| Formula | Method | Remark | Result | expt. |
|---|---|---|---|---|
| ZnAl2Te4(100) on a KYS2(10-14) substrate | r2SCAN+rVV10 | - | work of separation W_sep 0.204 J/m^2; shortest film–substrate distance 3.51 Å; interface dipole potential 0.135 eV | - |
| SrS(100) on a LiAlGe(100) substrate | r2SCAN+rVV10 | - | work of separation W_sep 1.02 J/m^2; shortest film–substrate distance 2.35 Å; interface dipole potential -2.36 eV | - |
| Fm-3m Au(111) on P63/mmc GaSe(0001) | r2SCAN+rVV10 with HSE06 band edges | this method failed a lab check: a barrier's change between two metals on one substrate | Schottky barrier height for electrons 0.777 eV; Schottky barrier height for holes 1.02 eV | Au on GaSe: Schottky barrier for holes 0.52 eV (single crystal, p-type, Au-GaSe-Al thin-flake structure, thermionic current vs temperature) |
| Hf0.9Be0.1O1.9/4H-SiC insulator-semiconductor interface | r2SCAN with hybrid band edges | a learned potential made the glass; this method failed a lab check: barrier for electrons | conduction band offset of Hf0.9Be0.1O1.9 with respect to 4H-SiC 0.792 eV | - |
| monolayer SnS2 on Mo(100) | r2SCAN+rVV10 | the sheet didn't stay whole | rigid work of separation 7.92 J/m^2; interface distance d 1.31 Å; work function Φ of the contact 3.89 eV; vacuum level change (sheet-covered minus bare surface) 1.75 eV | - |
| V(110) on a Dy2O2Te(101) substrate | r2SCAN+rVV10 | this method failed a lab check: work of separation | work of separation W_sep 1.69 J/m^2 | - |
| SrTe(100) deposited on MoSe2(0001) | r2SCAN+rVV10 with HSE06 band edges | - | valence band offset of SrTe with respect to MoSe2 0.554 eV; conduction band offset of SrTe with respect to MoSe2 1.35 eV | - |
| CaCl2(100) on a CuInSe2(101) substrate | r2SCAN+rVV10 | - | work of separation W_sep 0.454 J/m^2; shortest film–substrate distance 2.50 Å; interface dipole potential 0.600 eV | - |